| formula | space group | theory | result |
|---|---|---|---|
| tetragonal Ba₂WS₅ | I4mm | r2SCAN+rVV10 | minimum W–S interatomic distance 2.13 angstrom; minimum Ba–S interatomic distance 3.26 angstrom |
| hexagonal Sc₇P₃ | P6₃mc | r2SCAN | bulk modulus B0 85 GPa |